PrC12Br2 (No. 74); r2SCAN+rVV10 (remark: 4f moments left out); net magnetic moment μ: 0.00 μ_B/atom
ZnSnN2 (No. 115), start: HSE06; GW (G0W0 from HSE06); computed electronic band gap: 1.46 eV
La3InTe5 (No. 63); r2SCAN+rVV10; V/N: 38.3 Å^3/atom
RuAsP3 (No. 1); G0W0 from r2SCAN (with r2SCAN's spin-orbit coupling added); computed direct QP gap (G₀W₀+SOC): 1.67 eV; computed minimum direct gap minus fundamental gap from G0W0 with spin-orbit coupling: 0.20 eV
Cs3Zn3BiP2 (No. 63); LAK; V/N: 33.1 Å^3/atom
Y2Mo3N6 (No. 193); DFT-r2SCAN; calculated density: 7.03 g/cm3; energy above the lowest-energy combination of other phases: -64 meV atom⁻¹; cohesive energy Ec: 6.06 eV atom⁻¹
LiCuZnSiS4 (No. 113); DFT-r2SCAN; compression modulus: 65 GPa
Hf2TiO6 (No. 60); DFT-r2SCAN; separation between the self-trapped electron level and the bottom of the conduction band: 1.62 eV; electron self-trapping energy: 0.75 eV; EST (electron localised on a metal or metalloid): 0.75 eV
Ta3SbSe6 (P6322); r2SCAN+rVV10; net magnetic moment μ: 0.00 μ_B/atom
K2Ba5F12 (No. 166); r2SCAN+rVV10; compression modulus: 53 GPa
LuPtPb (No. 216); DFT-r2SCAN; V/N: 24.2 Å^3/atom
Ba4As2Se (No. 122), neutral Se vacancy; DFT-r2SCAN; change in net magnetic moment per vacancy: 0.00 μ_B